Simulation summary

hybrid DFT (HSE06) predicts that beta-BaHfP2O8 (remark: doubtful) has a harmonic mean of the directional hole effective masses of 2.651 m_e. DFT (r2SCAN) predicts that Cd4BeSeTe4 (I-4m2, no. 119) has a harmonic mean of the directional hole effective masses of 0.249 m_e. r²SCAN+D3(BJ) gives CaNa2S2 (P-3m1) a harmonic mean of the directional hole effective masses of 1.489 m_e. WC gives K2MgCdP2 (P-4m2, no. 115) (remark: doubtful) a harmonic mean of the directional hole effective masses of 0.568 m_e. AM05 gives BeZn2CdTe4 (P-42m, no. 111) a harmonic mean of the directional hole effective masses of 0.225 m_e. DFT (r2SCAN) gives CsTlInNbTe4 (I222, no. 23) (remark: doubtful) a harmonic mean of the directional hole effective masses of 0.565 m_e. DFT (PBEsol) predicts that MgTiRhIn (F-43m) has a harmonic mean of the directional hole effective masses of 0.938 m_e, a Voigt–Reuss–Hill shear modulus of 38.33 GPa, a polycrystalline Young's modulus (Hill) of 104.7 GPa, a stiffness matrix element C11 of 150.5 GPa and a stiffness matrix element C12 of 119.7 GPa. GLLB-SC predicts that HfTeH2 (R3m, no. 160) has a harmonic mean of the directional hole effective masses of 0.285 m_e.